DFT results

According to r2SCAN+rVV10, C₆H₄BClFIO₂ (P1̄, No. 2) has an average Bader volume of C of 10.7 Å³, an average Bader volume of H of 5.2 Å³, an average Bader volume of B of 2.0 Å³, an average Bader volume of O of 17.4 Å³, an average Bader volume of I of 29.5 Å³ and an average Bader volume of Cl of 31.2 Å³. At the r²SCAN level, NbRhB3 (Cmcm) shows an average Bader volume of Nb of 11.2 Å³, an average Bader volume of Rh of 13.2 Å³ and an average Bader volume of B of 7.6 Å³. At the r2SCAN+rVV10 level, Ba₂FeSe₃ (Pnma, No. 62) shows an average Bader volume of Ba of 27.3 Å³, an average Bader volume of Fe of 14.5 Å³ and an average Bader volume of Se of 35.7 Å³. According to r2SCAN+U, AlV2F9 (P-3m1) has an average Bader volume of Al of 3.0 Å³, an average Bader volume of V of 7.7 Å³ and an average Bader volume of F of 14.8 Å³. According to r²SCAN, Bi₂ZnPdO₆ (R3, No. 146) has an average Bader volume of Bi of 17.8 Å³, an average Bader volume of Zn of 8.6 Å³, an average Bader volume of Pd of 10.9 Å³ and an average Bader volume of O of 11.9 Å³. According to r²SCAN, Ta₄Nb₃Co₆ (R3̄m, No. 166) has an average Bader volume of Ta of 15.5 Å³, an average Bader volume of Nb of 14.4 Å³ and an average Bader volume of Co of 13.2 Å³. According to r²SCAN, PdSbO₄ (Pnc2, No. 30) has an average Bader volume of Pd of 12.4 Å³, an average Bader volume of Sb of 9.0 Å³ and an average Bader volume of O of 11.7 Å³. According to r2SCAN+U, SnMoF₆ (P1̄, No. 2) has an average Bader volume of Sn of 20.3 Å³, an average Bader volume of Mo of 10.6 Å³ and an average Bader volume of F of 16.5 Å³. At the r2SCAN+rVV10 level, Cs₂Na₂CeS₄ (C2/m, No. 12) shows an average Bader volume of Cs of 38.6 Å³, an average Bader volume of Na of 9.1 Å³, an average Bader volume of Ce of 19.4 Å³ and an average Bader volume of S of 36.0 Å³. At the r2SCAN+U level, Rb4AcNp3O12 (C2/m) shows an average Bader volume of Rb of 23.3 Å³, an average Bader volume of Ac of 21.0 Å³, an average Bader volume of Np of 14.6 Å³ and an average Bader volume of O of 15.3 Å³. According to r²SCAN, TaBe3 (R-3m) has an average Bader volume of Ta of 16.9 Å³ and an average Bader volume of Be of 8.2 Å³. At the r2SCAN+rVV10 level, CoRuSe₂ (P4̄m2, No. 115) shows an average Bader volume of Co of 12.0 Å³, an average Bader volume of Ru of 16.7 Å³ and an average Bader volume of Se of 23.7 Å³. At the r²SCAN level, Ba₅Au₂Sn (I4/mcm, No. 140) shows an average Bader volume of Ba of 34.3 Å³, an average Bader volume of Au of 40.6 Å³ and an average Bader volume of Sn of 61.7 Å³. At the r²SCAN level, Mo₃Fe (Cmmm, No. 65) shows an average Bader volume of Mo of 15.4 Å³ and an average Bader volume of Fe of 12.8 Å³. At the r²SCAN level, Ag₃RuBr₂F₆ (C2/m, No. 12) shows an average Bader volume of Ag of 21.0 Å³, an average Bader volume of Ru of 9.6 Å³, an average Bader volume of Br of 30.7 Å³ and an average Bader volume of F of 14.1 Å³. At the r²SCAN level, Mg₅Pt₄In (P4/mmm, No. 123) shows an average Bader volume of Mg of 5.5 Å³, an average Bader volume of Pt of 27.1 Å³ and an average Bader volume of In of 31.8 Å³.